Within r²SCAN+rVV10, Mg₁₆GeTe₁₈ (P3, trigonal) is found to have a cell volume per atom of 33.6 Å³ per atom.